Simulation summary

Task: estimate the GGA-PBEsol result for NbO5V in #40 (+1.2% biaxial strain in the (001) plane).
Answer: V/N 20 Å^3/atom